Within HSE06 hybrid DFT, an N-vacancy center plus extra O in the near-interface region of the Si3N4/Si(001) structure (depth in a-Si3N4 = 2.1 Å, relative to interface 1) (remark: one site in one model; shallow levels aren't counted; includes a wider rearrangement of the stack; the defect moves or rebonds away from this site) is found to have a thermodynamically stable charge state with the Fermi level at the Si valence band maximum of 1 e and a stable charge state with the Fermi level at the conduction band minimum of Si of -1 e. an O-vacancy center plus extra H in the near-interface region of the SiO2/Si(001) structure (depth in a-SiO2 = 5.3 Å, relative to interface 1) was studied in r2SCAN meta-GGA (remark: one site in one model; shallow levels aren't counted), where its thermodynamically stable charge state with the Fermi level at the Si valence band maximum equals 1 e and its stable charge state with the Fermi level at the conduction band minimum of Si equals 0.00 e. interstitial hydrogen near the interfaces of a Hf0.5Zr0.5O2/SiO2 bilayer dielectric on Si(001) (1.3 Å into the amorphous SiO2 film, measured from interface 1 (top (001) surface of Si in contact with SiO2), bonds to Si: 1 at charge +1, 1 at charge -1) was studied in r2SCAN meta-GGA (remark: one site in one model; shallow levels aren't counted; its rebonding leaves an atom further out short of a bond; its depth differs with its charge), where its thermodynamically stable charge state with the Fermi level at the Si valence band maximum equals 1 e and its stable charge state with the Fermi level at the conduction band minimum of Si equals -1 e. Within r2SCAN meta-GGA, a silicon vacancy (V_Si) in the vicinity of the Si(001)-Si4O5N2 interface (3.4 Å into the Si from interface 1, Si coordination 4) (remark: one site in one model; shallow levels aren't counted; a nearby site is lower; a lower state of another sort isn't counted; a broken-symmetry spin state) is found to have a thermodynamically stable charge state with the Fermi level at the Si valence band maximum of 0.00 e and a stable charge state with the Fermi level at the conduction band minimum of Si of -1 e. Within TASK, a Si vacancy with added H near the interface of HfO2/SiO2 on Si(001) (3.0 Å into the Si from interface 1, the upper (001) face of Si against SiO2) (remark: one site in one model; shallow levels aren't counted) is found to have a thermodynamically stable charge state with the Fermi level at the Si valence band maximum of 0.00 e and a stable charge state with the Fermi level at the conduction band minimum of Si of -1 e.